a-SiO$_{2}$ (4.1 OH/nm²), reaction iPrOH → OiPr* + H* (by O-H scission, opening one of the surface's Si-O bonds; iPrOH = isopropanol), 1.45 nm² cell, gas at 10 Pa
functional: transition-state theory on ωB97M-V//r2SCAN+rVV10
remark: r2SCAN+rVV10 missed its lab check on sticking probabilities; a higher saddle may lie on the way; a lower path may exist; one patch of a glass that a learned potential made; the slab has a lower form; with estimated vibrations
Arrhenius activation energy of the reaction from the adsorbed state (250 °C): 1.39 eV
log10 of the rate constant of the reaction from the adsorbed state in s⁻¹ (250 °C): -0.4
log10 of the reverse rate constant in s⁻¹ (250 °C): 1.0
log10 of the forward rate per site in s⁻¹, ignoring the reverse reaction (250 °C): -3.9

water-solvated [Co(C$_{6}$H$_{6}$O$_{7}$)(H$_{2}$O)$_{3}$] complex, octahedral, quartet, ligand bound by 1 alcohol OH and 2 carboxyl O, protonated at carboxyl O and coordinated alcohol O; ligand, in any protonation state: citrate
functional: B3LYP-D4/C-PCM with 12 explicit outer waters
mean bond length from Co to the ligand's carboxyl O: 2.084 Å
mean bond length from Co to the ligand's alcohol OH: 2.171 Å
mean bond length from Co to water: 2.135 Å
number of hydrogen bonds donated to the outer waters: 7
number of hydrogen bonds accepted from the outer waters: 7

wurtzite Ga0.75Sc0.25N with Al on 25% of the cation sites, stress-free, one quasi-random Ga24Sc12Al12N48 cell
functional: LDA
lattice constant a: 3.226 Å
lattice constant c: 5.084 Å

Al$_{3}$Ni$_{5}$ (Cmmm, No. 65), missing Al atom (v$_{\mathrm{Al}}$), with the a axis shorter than b
functional: PBEsol + transition-state theory with r2SCAN vibrations
remark: the same calculation in r2SCAN missed its lab check on diffusion in compounds; a lower path may exist
log10 of the defect's own diffusion coefficient in cm²/s at 300 °C (along a): -22.0

the reaction CH2CHCCH* → CHCHCCH* + H* on Mo(110)
functional: optB88-vdW//rev-vdW-DF2
remark: not checked against measurements
reaction energy (each species adsorbed separately): -0.33 eV

gaseous MoFCl⁺, quartet, cation of: chlorofluoromolybdenum
functional: ωB97X-D3(BJ)
Hirshfeld charge on the Mo atom: 1.08 e
Hirshfeld charge on the F atom: -0.13 e
Hirshfeld charge on the Cl atom: 0.06 e
Hirshfeld spin population on the Mo atom: 2.89
Hirshfeld spin population on the F atom: 0.06
Hirshfeld spin population on the Cl atom: 0.05

Ru(0001)-(2×2) with 0.25 ML of O in hcp sites, reacted SiH2(NMe2)2 (split into C4H12N2Si (on O and Ru) and 2 × H (on Ru)), coverage 0.99 per nm²
functional: r2SCAN on r2SCAN+rVV10 geometries
remark: other products may be lower
work function with the adsorbate: 4.28 eV

Si(NH$_{2}$)$_{2}$F-NHSiH$_{3}$ + HF reaction in water (Si–N bond breaking, silicon nitride cluster model), 6 further explicit waters, etchant at 1 mol/L, associative path
functional: ωB97M-V/SMD//B3LYP-D4
remark: this method missed its lab check
Gibbs energy of the reactant complex relative to the separated reactants (25 °C): 12.3 kJ/mol
Gibbs energy of the first transition state relative to the separated reactants (Si-F forms, 25 °C): 21.3 kJ/mol
Gibbs energy of the first intermediate relative to the separated reactants (adduct, 25 °C): -40.2 kJ/mol
Gibbs energy of the second transition state relative to the separated reactants (Si-O forms, 25 °C): 7.9 kJ/mol
Gibbs energy of the second intermediate relative to the separated reactants (adduct, 25 °C): -4.7 kJ/mol
Gibbs energy of the third intermediate relative to the separated reactants (adduct, 25 °C): -18.2 kJ/mol

a-Al$_{2}$O$_{3}$ (7.2 OH/nm²), reaction O-H* + Mo(NtBu)2(NMe2)2 → O-Mo(NtBu)2(NMe2)* + HNMe2 (Mo(NtBu)2(NMe2)2 = bis(tert-butylimido)bis(dimethylamido)molybdenum) at a full inhibitor layer of (dimethylamino)trimethylsilane (bound by SiMe3(NMe2) + H* → SiC3H9* + C2H7N; 2.7 per nm²), less one molecule per cell,, 1.11 nm² cell
functional: HSE06-D3(BJ)//r2SCAN+rVV10
remark: not checked against measurements; a surface atom is drawn up, over an unknown barrier; one patch of a glass that a learned potential made; the slab has a lower form
reaction energy (from the separated reactants to the adsorbed products): -1.06 eV
reaction energy (from the separated reactants to the separated products): -0.89 eV

a free-standing (001) film of 6 cation layers cut from tetragonal (P42/nmc) HfO2, indexed on a 3.6 × 3.6 × 5.2 Å cell, with 2 H2O taken up on each face per 25 Å² cell
functional: r2SCAN+rVV10
remark: not checked against measurements; the film left that phase as it relaxed, and what it became depends on the search; sensitive to the arrangement of H
effective coordination number in cation layer 1 (counted from the face with the higher vacuum level): 6.4
effective coordination number in cation layer 2 (counted from the face with the higher vacuum level): 6.6
effective coordination number in cation layer 3 (counted from the face with the higher vacuum level): 6.6
effective coordination number in cation layer 4 (counted from the face with the higher vacuum level): 6.6
effective coordination number in cation layer 5 (counted from the face with the higher vacuum level): 6.6
effective coordination number in cation layer 6 (counted from the face with the higher vacuum level): 6.3

interstitial H in amorphous In-Ga-Zn oxide (In:Ga:Zn = 1:3:2), charge -1, as a hydroxyl whose O is bonded to Zn at 2.00 Å, In at 2.26 Å, with the next O 2.18 Å from H
functional: r2SCAN
remark: a learned potential made the glass; this method's wavenumbers just missed their lab check
harmonic O-H stretch wavenumber: 3722 cm-1
O-H bond length: 0.965 Å
Bader charge of H: 0.55 e

bilayer of a-HfO$_{2}$ on top of a-InGaZn$_{4}$O$_{7}$, Hf atom (bonded to 6 O at 2.00 to 2.17 Å; 5.7 Å into the amorphous HfO2 from the interface) in a stack
functional: PBEsol ΔSCF on HSE06 geometries
remark: atoms' shifts narrowly missed their lab check; one small model of the interface; the frozen core made Hf's shifts 21% too large in test molecules
core-level Hf 4f binding-energy shift (relative to the mean line inside the amorphous HfO2): 0.00 eV
initial-state part of the Hf 4f shift (relative to the mean line inside the amorphous HfO2): -0.02 eV
final-state (screening) part of the Hf 4f shift (relative to the mean line inside the amorphous HfO2): 0.02 eV

two-atom system of uncharged Na and Ba in free space, lowest electronic state found, relative to the separate atoms
functional: scalar-relativistic Hartree-Fock
remark: not checked against measurements
interaction energy (1.1 Å apart): 78.11 eV
interaction energy (1.2 Å apart): 56.31 eV
interaction energy (1.3 Å apart): 41.53 eV
interaction energy (1.4 Å apart): 30.92 eV
interaction energy (1.5 Å apart): 23.00 eV
interaction energy (1.6 Å apart): 17.12 eV

polar orthorhombic (Pca21) HfO$_{2}$ with Al on 6.25% of the cation sites and compensating vacancies on 1.56% of the O sites, with the dopants filling adjacent cation planes in turn, normal to the polar phase's b axis, stress-free, Hf30Al2O63 cell, uniform polarization reversal with the polar and spacer layers swapping roles
functional: LDA
remark: not checked against measurements
energy of the reversed state relative to the start, with the dopants left in place: 9.6 meV per formula unit
spontaneous polarization (half the charge switched along c): 47.9 μC/cm²

amorphous SiO2 with one OH group to six Si (modelled as Si36O75H6), reaction Si-O + HF → Si-F + H-O of one molecule with one Si-O bond, at one 1.62 Å bond picked as typical, with the attacked Si bonded to 4 O, and the leaving O to 2 Si at an angle of 131° to the bond
functional: transition-state theory on r2SCAN+rVV10
remark: not checked against measurements; the glass is a bond-switching model; the attacked bond doesn't fully break; no tunnelling or back reaction
log10 of the prefactor in s⁻¹ (including the zero-point term, 900 °C): 13.2

a-In-Zn-O (cation ratio In:Zn = 1:2), Zn atom (bonded to 4 O; 3.78 Å from the defect) at interstitial H (charge -1; as H on metal; nearest metals Zn at 1.7 Å, Zn at 1.8 Å, In at 2.1 Å, Zn at 3.1 Å and Zn at 3.7 Å)
functional: r2SCAN
remark: such values missed their lab check; a learned potential made the glass; usually not the lowest form at this charge
quadrupole coupling C_Q of ⁶⁷Zn: -13.0 MHz
field-gradient asymmetry η: 0.72

(2×1)-reconstructed Si(100) surface with each dimer atom capped by a single H, band of the C-H stretch of CH2 bonded to C and N (the lower in wavenumber of 2 such; one mode per cell) at the reacting site after the step Si-H* + Hf(NEtMe)4 → Si-NEtMe* + HfH(NEtMe)3, 1.2 nm² cell
functional: rev-vdW-DF2
remark: not checked against measurements; the product may have lower forms
infrared intensity (per cell, field normal to the surface): 0.2 km/mol

amorphous-phase InGaZnO$_{4}$, H atom (of a hydroxyl; nearest O at 0.993 and 1.77 Å; its O has Ga at 1.87 Å (which has 4 O), In at 2.27 Å (5 O)) at an O vacancy holding two H (charge +2; as one H on metal and a hydroxyl; the missing O was bonded to 3 In and 1 Ga; nearest metals In at 2.1 Å, In at 2.2 Å, Ga at 2.3 Å, In at 2.4 Å and Ga at 3.4 Å)
functional: HSE06 on r2SCAN geometries
remark: such values missed their lab check, which had only other elements; a learned potential made the glass
quadrupole coupling C_Q of ²H: 0.216 MHz
field-gradient asymmetry η: 0.01

beta-silicon nitride (P6$_{3}$/m, No. 176), substitutional Tc on the Si site (Tc$_{\mathrm{Si}}$), in its lowest form at each charge
functional: r2SCAN
remark: not checked against measurements
relaxation volume (charge 0): 7.8 Å³

hydroxylated monoclinic ZrO2(-111), with 4.5 bridging OH per nm², reaction [C4H10O3P]H* + HfCl4 → [C4H10O3P]HfCl3* + HCl at a full inhibitor layer of butylphosphonic acid (bound by BuPO3H2 + OH* → PC4H10O3* + H2O; 4.5 per nm²), 1.33 nm² cell
functional: HSE06-D3(BJ)//r2SCAN+rVV10
remark: not checked against measurements; a chelated product may be lower; the reference layer relaxed to a lower form
reaction energy (from the separated reactants to the separated products): 0.30 eV

gas-phase ion-pair formation e⁻ + BCl2(StBu) → BCl(StBu)⁺ + Cl⁻ + e⁻
functional: B2GP-PLYP-D3(BJ)//ωB97X-D3(BJ)
remark: not checked against measurements
thermochemical threshold energy at 0 K: 7.77 eV

breakup of surface-bound CH$_{4}$ into surface-bound CH$_{3}$ and H fragments on (021)-oriented, Si-terminated C49 TiSi$_{2}$ (crystal axes chosen so that a < c < b)
functional: r2SCAN+rVV10//rev-vdW-DF2
remark: the same calculation in rev-vdW-DF2 missed its lab check; the barrier may be too low, as DFT didn't follow the whole path
activation barrier from the adsorbed reactant: 1.48 eV
energy of the transition state relative to the gas-phase reactant: 1.36 eV

amorphous In2O3, O atom (bonded to 4 In; 3.49 Å from the defect) at interstitial H (charge -1; as a hydroxyl; nearest metals In at 2.3 Å, In at 2.6 Å, In at 2.7 Å, In at 2.8 Å and In at 3.0 Å)
functional: HSE06 on r2SCAN geometries
remark: such values missed their lab check; a learned potential made the glass; it may ionize in a larger cell; metals trap two of the electrons, and in HSE06 such forms are almost never as stable as charge +1; includes a lasting rearrangement of the glass
quadrupole coupling C_Q of ¹⁷O: 1.87 MHz

gas-phase dissociative ionization e⁻ + SnMe3(NC4H8) → SnMe2(NC4H8)⁺ + CH3 + 2 e⁻, ligand: pyrrolidino
functional: ωB97M-V//ωB97X-D3(BJ)
remark: not checked against measurements
thermochemical threshold energy at 0 K: 8.77 eV

gas-phase dissociative electron attachment e⁻ + TaO(OMe) → Ta(OMe)⁻ + O
functional: r2SCAN-D4//ωB97X-D3(BJ)
remark: not checked against measurements
thermochemical threshold energy at 0 K: 7.96 eV

monoclinic gallium(III) oxide, Mg–vacancy complex (Mg$_{\mathrm{Ga}}$–v$_{\mathrm{O}}$), in its lowest form at each charge
functional: HSE06
remark: not checked against measurements
lowest principal value of the elastic dipole (positive if it expands the crystal) (charge -1, Fermi level at the valence band top): -6.9 eV
middle principal value of the elastic dipole (positive if it expands the crystal) (charge -1, Fermi level at the valence band top): 1.6 eV
highest principal value of the elastic dipole (positive if it expands the crystal) (charge -1, Fermi level at the valence band top): 3.1 eV

gaseous pyrazine
functional: ωB97X-D3(BJ)
C-H bond length: 1.086 Å
C-C bond length: 1.391 Å
C-N bond length: 1.330 Å

gas-phase ion-pair formation e⁻ + WCl5(NCMe) → WCl5⁻ + MeCN⁺ + e⁻, NCMe: acetonitrile
functional: ωB97M-V//ωB97X-D3(BJ)
remark: not checked against measurements
thermochemical threshold energy at 0 K: 9.10 eV

cubic Laves phase W$_{2}$Zr
functional: r2SCAN + Boltzmann transport with electron-phonon scattering
remark: this method missed its lab check on Hall coefficients for a constant mean free path
ordinary weak-field Hall coefficient at 295 K (negative if electron-like): 1.59 ×10⁻¹⁰ m³/C
phonon-limited Hall mobility at 295 K: 14 cm²/(V s)

(111) surface of TiN with a full oxygen overlayer where the next nitrogen layer would lie and hydrogen on every third oxygen atom, surface Ti atom (bonded to 3 O, and to 2 Cl of the adsorbate; 1.0 Å above the adsorbate-free surface's top heavy atom) beside reacted Cl2 (split into 2 × Cl (on Ti)), coverage 1.08 per nm²
functional: PBEsol ΔSCF on r2SCAN+rVV10 geometries
remark: its lab check passed, but had no case like this; an idealized termination; its calibration, in a metal, may not carry over; other products may be lower
core-level Ti 2p3/2 binding energy (from the Fermi level, calibrated to one measured line): 455.89 eV

(Li, In)-codoped w-ZnO with Li on 8.33% and In on 8.33% of cation sites, stress-free, one quasi-random Zn40Li4In4O48 cell
functional: r2SCAN
remark: not checked against measurements
static permittivity perpendicular to c (at fixed strain): 9.23
static permittivity along c (at fixed strain): 11.03

gaseous WOCl⁺, cation of: chlorooxotungsten
functional: ωB97M-V//ωB97X-D3(BJ)
ground-state spin multiplicity: 3